Simulation summary

According to r2SCAN+U, rhombohedral Ba₂NiTaO₆ (No. 166) has a volume per atom of 14.0 Å3/atom.

According to r2SCAN+rVV10, monoclinic Sc₃CNF₂ (No. 11) has a shear modulus of elasticity of 50 GPa and an E of 124 GPa.

At the DFT-r2SCAN level, hexagonal MgCrB₄ (No. 191) (no spin) shows a volume per atom of 8.4 Å3/atom.

According to DFT-r2SCAN, monoclinic Zr₂Cu (No. 12) has a calculated band gap Eg of 0.00 eV. In experiments on Zr2Cu (I4/mmm), the band gap is 0 eV (a metal, no gap).

According to PBEsol+U+V (U and V by linear response), CsNiO2 (C2/m) (element: Ni) has a PBEsol+U+V max. site moment of 0.90 Bohr magnetons.

According to DFT-r2SCAN, triclinic ordered Cs₀.₅Li₀.₅AsO₃ (No. 1) has a net magnetization of 0.00 Bohr magnetons per atom.

At the DFT-PBE level, cubic Fe₂CoIr (No. 225) shows a max. atomic moment of 2.96 Bohr magnetons, a net magnetization of 1.97 T, a modulus of the electron spin polarization P(EF) of 72 % and a lowest energy among non-FM spin configurations, referenced to FM of 66 meV per magnetic atom.

According to r2SCAN+U, MnO (Cmc21) has a ΔHf of -1.97 eV/atom. Measurements on MnO (Fm-3m) find a formation enthalpy of -384.9 kJ/mol (298 K).

At the DFT-PBE level, orthorhombic ErMoB₄ (No. 65) shows a ΔHf of -0.64 eV/atom.

At the DFT-PBEsol level, rhombohedral Cs₄SrCl₆ (No. 167) (compare: mixture) shows a V_PBEsol of 37.03 Å3/atom and a PBEsol formation enthalpy ΔHf at 0 K of -2.186 eV/atom.

According to DFT-r2SCAN, AuCrTe2 (R-3m) has a density of 7.37 g/cm^3, a formation energy with respect to competing phases of 52 meV atom⁻¹ and a cohesive energy Ec of 3.13 eV/atom.

At the HSE06 (with PBE's spin-orbit coupling added) level, Pb2OF2 (Pnma) (gap: HSE06, wavelength: 589, thickness: 500) shows a calculated difference between the minimum direct and fundamental band gaps including spin–orbit coupling of 0.00 eV.

At the DFT-r2SCAN level, orthorhombic CsCuTe₂ (No. 47) shows a net magnetization of 0.00 Bohr magnetons per atom.

At the r2SCAN linear response, Monte Carlo level, rhombohedral CaReO₃ (No. 167) shows a Néel temperature from linear-response theory of 904 K.

According to r2SCAN+U, triclinic BaFe₅O₇ (No. 1) has a volume per atom of 13.0 Å3/atom.

At the DFT-HSE06 level, monoclinic Cs₂Zn₃O₄ (No. 15) shows a calculated band gap Eg of 3.34 eV.

At the r2SCAN+rVV10 level, tetragonal Cu₂GaSe₂I (No. 115) shows a ΔHf of -0.41 eV/atom.

According to r2SCANh, tetragonal Li₄SiS₄ (No. 121) has a volume per atom of 19.5 Å3/atom.

According to r2SCANh, LiPbGaF6 (P312) has a calculated band gap Eg of 6.39 eV.

According to DFT-PBE, orthorhombic Ti₂NiSi₆ (No. 21) (no spin) has a density of 4.39 g/cm^3, a cohesive energy Ec of 5.09 eV/atom and a D(EF) of 0.22 per eV per atom.

According to HSE06+D3, hexagonal LuI₃ (No. 194) has a volume per atom of 43.7 Å3/atom.

At the DFT-HSE06 level, CsNaH2 (Cmce) shows a calculated smallest direct gap of 3.87 eV.

According to DD-r2SCANH with spin-orbit coupling, TlPF6 (R-3m) has a calculated band gap Eg of 9.41 eV.

According to DFT-r2SCAN, tetragonal Nb₅B₂P (No. 140) has a volume per atom of 13.9 Å3/atom.